Calculated properties

formula, system, functional, remark, result
(101) surface of α-cristobalite SiO2 with a single-silanol density of 4.9 nm⁻², "etch step (*NH)(*O)2SiF + HF(g) + NH3(g) → (*NH)(*O)SiF2 + *OH + NH3(g) (HF breaking the Si-O back bond, with NH3 as the proton's relay; NH in place of one of the site's O neighbours), in-plane cell area of 1.63 nm²", HSE06-D3(BJ)//r²SCAN+rVV10, r2SCAN+rVV10 missed its lab check on barriers; a barrierless path may exist; the saddle may be that of another motion, E(TS) − E(separated reactants) -0.24 eV; reverse barrier from an intermediate 0.12 eV
clean Ru(0001), "reaction RuO4 → RuO3* + O* at a full inhibitor layer of benzenethiol (bound by PhSH → C6H5* + S* + ½ H2; 1.9 per nm²), supercell area of 1.57 nm²", r²SCAN+rVV10, not checked against measurements, "apparent barrier (transition state vs. separated reactants) -3.05 eV; increase in TS energy caused by the inhibitor, relative to the uninhibited surface, each at its best site 2.21 eV"